{"compound": "Na₂CrAsO₇C", "space_group": "P2₁/m", "method": "r2SCAN+U", "n(Cr 3d) per atom summed over filled states": 4.1, "mean energy of the filled chromium 3d states measured from the valence band edge [eV]": -1.81, "n(C 2p) per atom summed over filled states": 1.4, "mean energy of the filled carbon 2p states measured from the valence band edge [eV]": -6.12, "n(As 4s) per atom summed over filled states": 0.5, "mean energy of the filled arsenic 4s states measured from the valence band edge [eV]": -9.01}
{"compound": "Zn₃PdLa₄", "space_group": "P4/mmm", "method": "r²SCAN", "n(Zn 3d) per atom summed over filled states": 9.9, "Zn 3d-band center vs. E_F (occupied states) [eV]": -7.14}
{"compound": "Ga₂Ag₅Ca₂", "space_group": "P4/mmm", "method": "r²SCAN", "n(Ag 4d) per atom summed over filled states": 9.8, "Ag 4d-band center vs. E_F (occupied states) [eV]": -5.16, "n(Ga 4s) per atom summed over filled states": 1.4, "Ga 4s-band center vs. E_F (occupied states) [eV]": -6.70, "n(Ga 4p) per atom summed over filled states": 2.8, "Ga 4p-band center vs. E_F (occupied states) [eV]": -2.69}
{"compound": "Cs₅OCl₂F", "space_group": "Cmc2₁", "method": "r2SCAN+rVV10", "n(Cs 5p) per atom summed over filled states": 5.9, "mean energy of the filled cesium 5p states measured from the valence band edge [eV]": -8.90, "n(O 2p) per atom summed over filled states": 5.4, "mean energy of the filled oxygen 2p states measured from the valence band edge [eV]": -0.18, "n(Cl 3p) per atom summed over filled states": 5.8, "mean energy of the filled chlorine 3p states measured from the valence band edge [eV]": -3.74}
{"compound": "C₁₃H₉AgN₄O₃", "space_group": "Cc", "method": "r2SCAN+rVV10", "n(Ag 4d) per atom summed over filled states": 9.8, "mean energy of the filled silver 4d states measured from the valence band edge [eV]": -1.77, "n(C 2p) per atom summed over filled states": 2.7, "mean energy of the filled carbon 2p states measured from the valence band edge [eV]": -5.33, "n(O 2p) per atom summed over filled states": 4.5, "mean energy of the filled oxygen 2p states measured from the valence band edge [eV]": -3.32}
{"compound": "ZnTeO4", "space_group": "C2/c", "method": "r²SCAN", "n(Zn 3d) per atom summed over filled states": 9.9, "mean energy of the filled zinc 3d states measured from the valence band edge [eV]": -4.02, "n(Te 5s) per atom summed over filled states": 0.7, "mean energy of the filled tellurium 5s states measured from the valence band edge [eV]": -9.81, "n(Te 5p) per atom summed over filled states": 1.3, "mean energy of the filled tellurium 5p states measured from the valence band edge [eV]": -5.52}
{"compound": "CsZn₄B₃O₉", "space_group": "P2/c", "method": "r²SCAN", "n(O 2p) per atom summed over filled states": 5.2, "mean energy of the filled oxygen 2p states measured from the valence band edge [eV]": -3.32}
{"compound": "Ba5Au4", "space_group": "P21/c", "method": "r²SCAN", "n(Ba 5p) per atom summed over filled states": 6.0, "Ba 5p-band center vs. E_F (occupied states) [eV]": -14.49, "n(Au 5d) per atom summed over filled states": 9.8, "Au 5d-band center vs. E_F (occupied states) [eV]": -4.67}
{"compound": "Ga₂MnTe₃S", "space_group": "P1", "method": "r2SCAN+rVV10", "n(Mn 3d) per atom summed over filled states": 5.3, "mean energy of the filled manganese 3d states measured from the valence band edge [eV]": -3.03, "n(Ga 4s) per atom summed over filled states": 1.1, "mean energy of the filled gallium 4s states measured from the valence band edge [eV]": -7.10, "n(Ga 4p) per atom summed over filled states": 1.9, "n(Te 5s) per atom summed over filled states": 1.7}
{"compound": "PuTl₅Se₄", "space_group": "C2/m", "method": "r2SCAN+rVV10", "n(Tl 6s) per atom summed over filled states": 1.7, "mean energy of the filled thallium 6s states measured from the valence band edge [eV]": -5.15, "n(Tl 6p) per atom summed over filled states": 1.1, "n(Pu 6d) per atom summed over filled states": 2.0, "n(Pu 5f) per atom summed over filled states": 5.3, "mean energy of the filled plutonium 5f states measured from the valence band edge [eV]": -0.50}
{"compound": "Ir₂RhYB₂", "space_group": "Cmmm", "method": "r²SCAN", "n(Y 4d) per atom summed over filled states": 2.0, "Y 4d-band center vs. E_F (occupied states) [eV]": -3.15, "n(Rh 4d) per atom summed over filled states": 8.2, "Rh 4d-band center vs. E_F (occupied states) [eV]": -3.32, "n(Ir 5d) per atom summed over filled states": 7.8, "Ir 5d-band center vs. E_F (occupied states) [eV]": -3.71}
{"compound": "HgNaKI₄", "space_group": "P2₁/m", "method": "r2SCAN+rVV10", "n(K 3p) per atom summed over filled states": 6.0, "mean energy of the filled potassium 3p states measured from the valence band edge [eV]": -13.15, "n(Hg 5d) per atom summed over filled states": 10, "mean energy of the filled mercury 5d states measured from the valence band edge [eV]": -6.13, "n(I 5p) per atom summed over filled states": 5.6, "mean energy of the filled iodine 5p states measured from the valence band edge [eV]": -1.28}
{"compound": "ThKCsF₆", "space_group": "P-31c", "method": "r²SCAN", "n(Cs 5p) per atom summed over filled states": 6.0, "mean energy of the filled cesium 5p states measured from the valence band edge [eV]": -4.13, "n(K 3p) per atom summed over filled states": 6.0, "mean energy of the filled potassium 3p states measured from the valence band edge [eV]": -9.28, "n(Th 6d) per atom summed over filled states": 1.1, "mean energy of the filled thorium 6d states measured from the valence band edge [eV]": -1.59}
{"compound": "Pd₅MgY₄", "space_group": "P4/mmm", "method": "r²SCAN", "n(Y 4d) per atom summed over filled states": 2.0, "Y 4d-band center vs. E_F (occupied states) [eV]": -2.47, "n(Pd 4d) per atom summed over filled states": 9.3, "Pd 4d-band center vs. E_F (occupied states) [eV]": -3.35}
{"compound": "Li6Pu2O7", "space_group": "P-1", "method": "r2SCAN+U", "n(Pu 6d) per atom summed over filled states": 1.5, "mean energy of the filled plutonium 6d states measured from the valence band edge [eV]": -3.43, "n(Pu 5f) per atom summed over filled states": 4.8, "mean energy of the filled plutonium 5f states measured from the valence band edge [eV]": -1.12, "n(O 2p) per atom summed over filled states": 5.0, "mean energy of the filled oxygen 2p states measured from the valence band edge [eV]": -2.60}
{"compound": "BiCa₃O₆", "space_group": "R-3", "method": "r²SCAN", "n(Bi 6s) per atom summed over filled states": 0.9, "Bi 6s-band center vs. E_F (occupied states) [eV]": -7.88, "n(Bi 6p) per atom summed over filled states": 1.1, "Bi 6p-band center vs. E_F (occupied states) [eV]": -3.25, "n(O 2p) per atom summed over filled states": 5.1, "O 2p-band center vs. E_F (occupied states) [eV]": -1.26}